Simulation summary

crystal, space group, theory, bulk modulus [GPa]
SO3, P21/c, r2SCAN+rVV10, 17
In17RuMo2SbO36, No. 1, r2SCAN, 168
AgCoP2S6, No. 5, r2SCAN+rVV10, 39
Li4CoNi2CuSn4, P21/m, r2SCAN, 66
FeSi16C15, No. 8, r2SCAN, 208
Li6Ca2Rh6As7, No. 174, r2SCAN+rVV10, 102
SrGa2P2, No. 166, r2SCAN+rVV10, 69
Zn2SbN3, C2/m, r2SCAN+rVV10, 183
Cu2W2O7, P-1, r2SCAN, 55
Hf12PbGe4C6Bi, No. 174, LDA, 163
Rb3Nb8O12, No. 139, r2SCAN, 102
Ra3BiI3, No. 221, r2SCAN+rVV10, 21
ilmenite-type ZnTiO3, R-3, r2SCAN+U, 194
Er4Mg3Si2, No. 10, r2SCAN, 55
V4Pd2C3, P-3m1, LDA, 268
Ag2SiS3, No. 9, r2SCAN+rVV10, 46
LiDyO2, P21/c, r2SCAN, 116
Pt5AgSn2, No. 123, r2SCAN, 197
Sm5Ag11In4, No. 87, r2SCAN, 81
Rb2Ba4Ti2O9, No. 87, r2SCAN, 63
Ca2Ru2Al2B, No. 139, r2SCAN, 74
Mg3HgB6O13, No. 35, r2SCAN, 177
AlRhO3, No. 148, r2SCAN, 248
(CO2)(TeF6), No. 10, r2SCAN+rVV10, 12
ZnSnO2, No. 58, r2SCAN, 38
Mg9In2O12, No. 164, r2SCAN, 158
NaCrV4O12, No. 2, r2SCAN+U, 75
Bi3In2Ga3O12, No. 230, r2SCAN, 150
ZrAs2 (zirconium diarsenide), No. 62, PBEsol, 122
La6Ce3N10, No. 12, r2SCAN, 113
Sc2AsP, No. 129, r2SCAN, 96
Li3Mn2Al3O8, No. 166, r2SCAN+U, 159